First-principles data

Formula & Space group & Method & Direct-transition absorption onset at α = 1 × 10⁴ cm⁻¹ [eV] & Theoretical absorption onset energy minus bandgap [eV] & Direct-transition absorption onset at α = 10 × 10⁴ cm⁻¹ [eV] & Direct absorption coefficient at 589 nm [per μm] & Ideal solar cell efficiency for a 0.5 μm thick absorber with direct absorption only [%] \\
\hline
K$_{2}$TlAlO$_{4}$ & I$\bar{4}$ & r2SCAN shifted to the HSE06 gap & 3.56 & 0.21 & 3.99 & 0.00 & 0.9 \\
SrPbO$_{2}$ & P2$_{1}$/m & r2SCAN+rVV10 shifted to the HSE06 gap & 3.45 & 0.27 & 3.85 & 0.00 & 1.3 \\
Rh2(SO4)3 & R-3 & r2SCAN shifted to the HSE06 gap & 3.66 & 0.04 & 3.74 & 0.00 & 0.7 \\
TlC$_{3}$ON$_{3}$ & C2/c & r2SCAN shifted to the HSE06 gap & 2.88 & 0.02 & 4.09 & 0.00 & 5.4 \\
TeO2 & P-1 & r2SCAN shifted to the HSE06 gap & 3.94 & 0.13 & 4.27 & 0.00 & 0.1 \\
KBaGaF$_{6}$ & P312 & r2SCAN shifted to the HSE06 gap & 8.56 & 0.39 & 9.16 & 0.00 & 0.0 \\
Tl$_{2}$Cu(SeO$_{4}$)$_{2}$·6H$_{2}$O Tutton's salt & - & r2SCAN shifted to the HSE06 gap & 5.28 & 1.05 & 7.50 & 0.00 & 0.0 \\
As1 Br6 Rb1 Tl2 & R$\bar{3}$, No. 148 & r2SCAN+rVV10 shifted to the HSE06 gap & 3.88 & 0.24 & 3.89 & 0.00 & 0.1 \\